{"formula": "TiPdSi2", "sg": "P4/mmm", "case": "-1% biaxial strain in the (001) plane", "xc": "r2SCAN", "lattice parameter a [angstrom]": 3.940, "length of lattice vector c [angstrom]": 3.584, "mass density [g/cc]": 6.281, "mean nearest-neighbour (NN) spacing [angstrom]": 2.663, "min. Ti–1NN distance [angstrom]": 2.663, "maximum distance from Ti to its first-shell neighbors [angstrom]": 2.786}
{"formula": "orthorhombic Hf₂Pt₃Ni₃", "sg": "Pmmm, No. 47", "xc": "r2SCAN", "lattice parameter a [angstrom]": 3.852, "b [angstrom]": 3.899, "length of lattice vector c [angstrom]": 7.681, "mass density [g/cc]": 16.09, "mean nearest-neighbour (NN) spacing [angstrom]": 2.704}
{"formula": "TiCr5Ga2", "sg": "P-4m2", "xc": "r2SCAN", "lattice parameter a [angstrom]": 4.652, "length of lattice vector c [angstrom]": 4.581, "mass density [g/cc]": 7.493, "min. Ti–1NN distance [angstrom]": 2.290, "maximum distance from Ti to its first-shell neighbors [angstrom]": 2.290}
{"formula": "rhombohedral VMoS₂Se₂", "sg": "R3m, No. 160", "case": "(0001) biaxial strain, ε = -1.6%", "xc": "r2SCAN+D3(BJ)", "lattice parameter a [angstrom]": 3.191, "length of lattice vector c [angstrom]": 37.69, "mass density [g/cc]": 5.531, "mean nearest-neighbour (NN) spacing [angstrom]": 2.407, "min. S–1NN distance [angstrom]": 2.333, "maximum distance from S to its first-shell neighbors [angstrom]": 2.394}
{"formula": "triclinic C₃H₆N₈", "sg": "P1̄, No. 2", "xc": "r2SCAN+D3(BJ)", "lattice parameter a [angstrom]": 6.128, "b [angstrom]": 6.986, "length of lattice vector c [angstrom]": 7.872, "mass density [g/cc]": 1.806, "mean nearest-neighbour (NN) spacing [angstrom]": 1.165, "min. C–1NN distance [angstrom]": 1.305}
{"formula": "Pb6S2SeTe3", "sg": "C2/m", "xc": "r2SCAN", "lattice parameter a [angstrom]": 7.705, "b [angstrom]": 13.34, "length of lattice vector c [angstrom]": 7.693, "mass density [g/cc]": 7.881, "mean nearest-neighbour (NN) spacing [angstrom]": 3.081, "β (conventional cell) [°]": 109.5}
{"formula": "orthorhombic strontium stannate (SrSnO₃)", "sg": "Imma, No. 74", "case": "external pressure of 7.5 GPa", "xc": "HSE06", "lattice parameter a [angstrom]": 5.632, "b [angstrom]": 7.928, "length of lattice vector c [angstrom]": 5.692, "mass density [g/cc]": 6.647, "mean nearest-neighbour (NN) spacing [angstrom]": 2.114, "min. O–1NN distance [angstrom]": 2.028, "measured": "SrSnO3 (orthorhombic, Pnma) at ambient pressure: density 6.56 g/cm³ (powder, X-ray density)"}
{"formula": "orthorhombic Mg₂Au₂Ga", "sg": "Immm, No. 71", "xc": "r2SCAN", "lattice parameter a [angstrom]": 4.260, "b [angstrom]": 5.585, "length of lattice vector c [angstrom]": 7.871, "mass density [g/cc]": 9.086, "mean nearest-neighbour (NN) spacing [angstrom]": 2.680, "shortest interatomic distance involving Au [angstrom]": 2.578}
{"formula": "tetragonal Hf₂Ir₂Co₂InAl", "sg": "P4̄m2, No. 115", "xc": "PBEsol", "lattice parameter a [angstrom]": 4.394, "length of lattice vector c [angstrom]": 6.275, "mass density [g/cc]": 13.72, "mean nearest-neighbour (NN) spacing [angstrom]": 2.678}
{"formula": "rhombohedral SrLa₂HfO₆", "sg": "R3̄, No. 148", "xc": "HSE06", "lattice parameter a [angstrom]": 6.115, "length of lattice vector c [angstrom]": 14.66, "mass density [g/cc]": 6.716, "mean nearest-neighbour (NN) spacing [angstrom]": 2.179}
{"formula": "hexagonal PtCu₆In", "sg": "P6̄m2, No. 187", "xc": "r2SCAN", "lattice parameter a [angstrom]": 5.307, "length of lattice vector c [angstrom]": 4.304, "mass density [g/cc]": 10.93, "mean nearest-neighbour (NN) spacing [angstrom]": 2.585, "min. Cu–1NN distance [angstrom]": 2.519, "maximum distance from Cu to its first-shell neighbors [angstrom]": 2.788}
{"formula": "monoclinic CoCu₄Al₅", "sg": "C2/m, No. 12", "xc": "r2SCAN", "lattice parameter a [angstrom]": 11.91, "b [angstrom]": 3.997, "length of lattice vector c [angstrom]": 6.691, "mass density [g/cc]": 5.566, "mean nearest-neighbour (NN) spacing [angstrom]": 2.429, "β (conventional cell) [°]": 122.9}